| compound | system | functional | remark | result |
|---|---|---|---|---|
| Sr in place of Zn at the 180° domain wall on (21-30) in wurtzite ZnO | an IDB* with a kink every 2½ cells, whose step moves those kinks, charge 0, one defect per 89 Å² of wall | r2SCAN on r2SCAN+rVV10 geometries | not checked against measurements | binding energy to the wall (positive if they attract) 0.122 eV; size of its energy difference between the two domains 0.000 eV |
| Al_Hf–V_O complex at the 180° (010) domain wall in orthorhombic Pca2_1 HfO2 | Pbca-type DW (tetragonal-mode reversal, no polar-layer shift), charge state +1, complex at (0, 0, 0) and (-0.25, -0.25, -0.25) of the nonpolar parent, 3-coordinate O site, 53 Å² of DW per complex | PBEsol on r2SCAN+rVV10 geometries | not checked against measurements; the defect partly reverses its neighbours; the defect changes its form as the wall passes; a layer can be half reversed, so the wall's places are only nominal; uncorrected for its images' field, which can attract the wall | binding energy to the wall (positive if they attract) -0.061 eV |
| substitutional Er atom occupying the Li site at the (11-20) wall between 180° domains in R3c LiNbO3 | Y wall, q = +2, defect at rhombohedral fractional coordinates (0.25, 0.25, 0.25) of the non-polar parent, wall area per defect 82 Å² | LDA on r2SCAN+rVV10 geometries | not checked against measurements; uncorrected for its images' field, which can attract the wall | binding energy to the wall (positive if they attract) 0.018 eV; size of its energy difference between the two domains 0.002 eV |
| substitutional Zn on the Al site at the 180° domain wall lying in the (11-20) plane of wurtzite AlN | inversion boundary with armchair structure, defects carrying charge -1, one in each 107 Å² of the wall plane | HSE06 on r2SCAN+rVV10 geometries | not checked against measurements; uncorrected for its images' field, which can attract the wall | binding energy to the wall (positive if they attract) 0.015 eV; size of its energy difference between the two domains 0.000 eV |
| V_O at the 180° (100) DW in polar o-phase HfO2 (Pca2_1) | with the tetragonal pattern reversed and the polar layers in register, charge +2, defect at (0.25, 0.25, 0.25) of the non-polar parent's cell, 4-fold O site, one defect per 51 Å² of wall | PBEsol on r2SCAN+rVV10 geometries | not checked against measurements; the wall slides freely from some places; uncorrected for its images' field, which can attract the wall | binding energy to the wall (positive if they attract) 0.340 eV |
| substitutional Ga on the Zn site at the 180° domain wall lying in the (21-30) plane of wurtzite ZnO | IDB* model, kink interval 2½ cells, step mechanism: kink motion, charge: +1, wall area per defect: 89 Å² | LDA on r2SCAN+rVV10 geometries | not checked against measurements; uncorrected for its images' field, which can attract the wall | binding energy to the wall (positive if they attract) 0.083 eV; size of its energy difference between the two domains 0.000 eV |
| Si substituting for Hf at a (011)-oriented head-to-tail 90° domain wall in ferroelectric orthorhombic Hf0.5Zr0.5O2 (Pca21) | a twin that exchanges b and c, by the operation (a,c,b), cations ordered in planes that alternate along a, charge 0, defect at (0, 0, 0) of the non-polar parent's cell, one defect per 75 Å² of wall | LDA on r2SCAN+rVV10 geometries | not checked against measurements; the wall slides freely from some places; the wall is held partway through a step, so it depends on the defects' spacing | binding energy to the wall (positive if they attract) 0.375 eV |
| substitutional Hf_Zr defect at the (010) 180° domain wall of Pca2_1 ZrO2 | tetragonal mode in phase across the wall, in-register polar layers, 0 charge state, defect position (0, 0, 0) in nonpolar parent cell units, one defect every 54 Å² of wall | HSE06 on r2SCAN+rVV10 geometries | not checked against measurements | binding energy to the wall (positive if they attract) -0.005 eV; size of its energy difference between the two domains 0.003 eV |
| La in place of Zr paired with a vacancy of O at the 180° domain wall on (010) in polar orthorhombic (Pca21) ZrO2 | with the tetragonal pattern reversed and the polar layers in register, which is locally Pbca, charge +1, defect at (0, 0, 0) and (-0.25, -0.25, -0.25) of the non-polar parent's cell, 3-fold O site, one defect per 54 Å² of wall | LDA on r2SCAN+rVV10 geometries | not checked against measurements; the defect changes its form as the wall passes; a layer can be half reversed, so the wall's places are only nominal; uncorrected for its images' field, which can attract the wall | binding energy to the wall (positive if they attract) -0.019 eV |
| La in place of Hf at the 180° domain wall on (010) in polar orthorhombic (Pca21) HfO2 | with the tetragonal pattern reversed and the polar layers in register, which is locally Pbca, charge -1, defect at (0, 0, 0) of the non-polar parent's cell, one defect per 106 Å² of wall | r2SCAN+rVV10 | not checked against measurements; uncorrected for its images' field, which can attract the wall | binding energy to the wall (positive if they attract) 0.088 eV; size of its energy difference between the two domains 0.000 eV |
| V_N at a (21-30) 180° domain wall in wurtzite AlN | -2% biaxial basal-plane strain, IDB* whose step shifts kinks spaced 2½ cells apart, defect in charge state +1, 81 Å² of boundary per defect | PBEsol on r2SCAN+rVV10 geometries | not checked against measurements; uncorrected for its images' field, which can attract the wall | binding energy to the wall (positive if they attract) 0.253 eV; size of its energy difference between the two domains 0.000 eV |
| substitutional Si on the Al site at the 180° domain wall lying in the (10-10) plane of wurtzite AlN | IDB* zigzag wall, q = +1, 93 Å² of wall per defect | HSE06 on r2SCAN+rVV10 geometries | not checked against measurements; uncorrected for its images' field, which can attract the wall | binding energy to the wall (positive if they attract) 0.094 eV; size of its energy difference between the two domains 0.000 eV |
| substitutional Zr_Hf defect at the (110) 180° domain wall of Pca2_1 Hf0.5Zr0.5O2 | with the tetragonal pattern reversed and the polar layers in register, cations ordered in planes that alternate along c, charge 0, defect at (0, 0, 0) of the non-polar parent's cell, one defect per 74 Å² of wall | HSE06 on r2SCAN+rVV10 geometries | not checked against measurements | binding energy to the wall (positive if they attract) -0.001 eV; size of its energy difference between the two domains 0.001 eV |
| substitutional Sr on the Al site at the 180° domain wall lying in the (10-10) plane of wurtzite AlN | IDB* zigzag wall, q = -1, 93 Å² of wall per defect | r2SCAN on r2SCAN+rVV10 geometries | not checked against measurements; a deeper place may be missing; uncorrected for its images' field, which can attract the wall | binding energy to the wall (positive if they attract) 0.096 eV |
| Al in place of Hf at the 180° domain wall on (100) in polar orthorhombic (Pca21) Hf0.5Zr0.5O2 | with the tetragonal pattern kept and the polar layers in register, cations ordered in planes that alternate along c, charge -1, defect at (0, 0, 0) of the non-polar parent's cell, one defect per 51 Å² of wall | PBEsol on r2SCAN+rVV10 geometries | not checked against measurements; the two domains differ here, though by symmetry they shouldn't; the fixed cell favours places midway through a step; uncorrected for its images' field, which can attract the wall | binding energy to the wall (positive if they attract) -0.032 eV |
| Sc substituting for Ga paired with an N vacancy at the 180° domain wall on (21-30) in wurtzite GaN | IDB* structure, kink-kink separation 2.5 cells, kink-mediated wall motion using the existing kinks, charge q = +1, defect at (0.333, 0.667, 0) + (-0.333, 0.333, 0) in nonpolar-parent fractional coordinates, areal density 1/(87 Å²) on the wall | LDA on r2SCAN+rVV10 geometries | not checked against measurements; uncorrected for its images' field, which can attract the wall | binding energy to the wall (positive if they attract) 0.486 eV; size of its energy difference between the two domains 0.000 eV |
| K_Ba substitutional defect at the 180° DW on (100) in tetragonal BaTiO3 | epitaxially strained to SrTiO3 (a and b fixed), charge state q = -1, defect at fractional coordinates (0, 0, 0) of the non-polar parent cell, one defect per 65 Å² of wall | LDA on r2SCAN+rVV10 geometries | not checked against measurements; uncorrected for its images' field, which can attract the wall | binding energy to the wall (positive if they attract) 0.002 eV; size of its energy difference between the two domains 0.000 eV |
| Sr-on-Pb substitution at the (101) wall between head-to-tail 90° domains in tetragonal PbTiO3 | q = 0, defect site (0, 0, 0) in the nonpolar parent cell, 89 Å² of wall per defect | r2SCAN on r2SCAN+rVV10 geometries | not checked against measurements | binding energy to the wall (positive if they attract) 0.042 eV; size of its energy difference between the two domains 0.000 eV |
| a vacancy of Pb at the 180° domain wall on (110) in tetragonal PbTiO3 | with a and b clamped to SrTiO3, charge -2, defect at (0, 0, 0) of the non-polar parent's cell, one defect per 91 Å² of wall | PBEsol on r2SCAN+rVV10 geometries | not checked against measurements; uncorrected for its images' field, which can attract the wall | binding energy to the wall (positive if they attract) 0.100 eV; size of its energy difference between the two domains 0.000 eV |
| substitutional Ti_Hf defect at the (010) 180° domain wall of Pca2_1 HfO2 | opposite tetragonal-mode signs in the two domains, no polar-layer offset (locally Pbca), q = 0, defect at nonpolar parent coordinates (0, 0, 0), 53 Å² of DW per defect | PBEsol on r2SCAN+rVV10 geometries | not checked against measurements | binding energy to the wall (positive if they attract) -0.001 eV; size of its energy difference between the two domains 0.000 eV |
| Fe_Ti–V_O pair at a (100)-oriented 180° domain wall of tetragonal PbTiO3 | with a and b clamped to SrTiO3, charge +1, defect at (0.5, 0.5, 0.5) and (0.5, 0.5, 0) of the non-polar parent's cell, one defect per 65 Å² of wall | r2SCAN on r2SCAN+rVV10 geometries | not checked against measurements; the defect partly reverses its neighbours; uncorrected for its images' field, which can attract the wall | binding energy to the wall (positive if they attract) 0.180 eV; size of its energy difference between the two domains 0.114 eV |
| substitutional Cr on the Al site at the 180° domain wall lying in the (10-10) plane of wurtzite AlN | IDB* zigzag wall, q = 0, 93 Å² of wall per defect | LDA on r2SCAN+rVV10 geometries | not checked against measurements; one structure has almost no gap | binding energy to the wall (positive if they attract) 0.253 eV; size of its energy difference between the two domains 0.000 eV |
| substitutional O on the N site at the 180° domain wall lying in the (21-30) plane of wurtzite AlN | -2% biaxial basal-plane strain, IDB* whose step shifts kinks spaced 2½ cells apart, defect in charge state +1, 81 Å² of boundary per defect | HSE06 on r2SCAN+rVV10 geometries | not checked against measurements; uncorrected for its images' field, which can attract the wall | binding energy to the wall (positive if they attract) 0.166 eV; size of its energy difference between the two domains 0.000 eV |
| Ti in place of Al at the 180° domain wall on (21-30) in wurtzite AlN | an IDB* with a kink every 2½ cells, whose step moves those kinks, charge +1, one defect per 82 Å² of wall | r2SCAN on r2SCAN+rVV10 geometries | not checked against measurements; uncorrected for its images' field, which can attract the wall | binding energy to the wall (positive if they attract) 0.074 eV; size of its energy difference between the two domains 0.000 eV |